PBEsol+SOC predicts that GaSn (space group P-6m2) (remark: doubtful) has a mean Fermi velocity of 12.66 10⁵ m/s.

DFT (LDA) predicts that ZrS (space group P4/nmm) (+1% biaxial strain in the (001) plane) (remark: doubtful) has a mean Fermi velocity of 5.474 10⁵ m/s.

DFT-r2SCAN gives tetragonal AlPt (space group P4/mmm) (remark: doubtful) a mean Fermi velocity of 10.07 10⁵ m/s.

DFT (LDA) gives tetragonal CuInMg (space group I4mm) (remark: doubtful) a mean Fermi velocity of 9.578 10⁵ m/s.

DFT-HSE06 gives cubic MgPd2Zr (space group Fm-3m) (remark: doubtful) a mean Fermi velocity of 6.700 10⁵ m/s.

DFT-PBEsol predicts that tetragonal Al2NbRh (space group P4/mmm) (remark: doubtful) has a mean Fermi velocity of 4.851 10⁵ m/s.

rVV10 predicts that tetragonal AlYZr2 (space group P4/mmm) (remark: doubtful) has a mean Fermi velocity of 2.229 10⁵ m/s.

r2SCAN+rVV10 gives rhombohedral BaGePd2 (space group R-3m) (remark: doubtful) a mean Fermi velocity of 5.866 10⁵ m/s.

AM05+SOC predicts that hexagonal AlLaSi (space group P-6m2) (remark: doubtful) has a mean Fermi velocity of 3.574 10⁵ m/s.

LDA (VWN) gives tetragonal MgNb2Sc (space group P4/mmm) a mean Fermi velocity of 2.683 10⁵ m/s.

DFT (LDA) predicts that monoclinic GeMoO2 (space group C2/m) has a mean Fermi velocity of 6.150 10⁵ m/s, a shear modulus (Hill average) of 87.45 GPa, a Young's modulus (Hill average) of 224.1 GPa, a Poisson's ratio (Hill average) of 0.281, a longitudinal speed of sound in a polycrystal of 6.284 km/s and a transverse speed of sound in a polycrystal of 3.465 km/s.

DFT-HSE06 gives Ni2CuIn (space group P4/mmm) (remark: doubtful) a mean Fermi velocity of 5.679 10⁵ m/s.

r2SCAN-L predicts that cubic CrMnNb2 (space group Fm-3m) (remark: doubtful) has a mean Fermi velocity of 3.784 10⁵ m/s.

DFT-r2SCAN gives TiPtNiZn (space group I-4m2) (-1.5% uniaxial strain along [100]) a mean Fermi velocity of 1.844 10⁵ m/s, an energy relative to the unstrained cell of 0.646 meV/atom and a uniaxial stress, positive in tension of -1.071 GPa.

rMS-RPBEl predicts that tetragonal CuSiV2 (space group P4/mmm) (using the V2CuAl cell parameters) (remark: doubtful) has a mean Fermi velocity of 3.792 10⁵ m/s.

DFT-PBEsol predicts that InGaNBi (space group P3m1) (remark: doubtful) has a mean Fermi velocity of 7.338 10⁵ m/s.

DFT-r2SCAN gives orthorhombic GeTa (space group Cmcm) (remark: doubtful) a mean Fermi velocity of 3.865 10⁵ m/s.

DFT (LDA) gives PdCu2Ag (space group P4/mmm) (on the lattice of PdCu2In) a mean Fermi velocity of 7.192 10⁵ m/s.

DFT (LDA) predicts that trigonal CdPSb (space group P3m1) (remark: doubtful) has a mean Fermi velocity of 7.395 10⁵ m/s.

DFT (LDA) predicts that tetragonal La2RuSe (space group P4/mmm) (remark: doubtful) has a mean Fermi velocity of 3.296 10⁵ m/s.

SCAN gives tetragonal Au3Pd (space group I4/mmm) (remark: doubtful) a mean Fermi velocity of 10.10 10⁵ m/s.

DFT-HSE06 gives tetragonal InPdTiZr (space group P4mm) (remark: doubtful) a mean Fermi velocity of 3.676 10⁵ m/s.

WC predicts that cubic AlCoIrTi (space group F-43m) has a mean Fermi velocity of 3.397 10⁵ m/s and a largest spin moment on one atom of 0.915 μB.

WC predicts that tetragonal CuGaZn2 (space group P4/mmm) (remark: doubtful) has a mean Fermi velocity of 9.421 10⁵ m/s.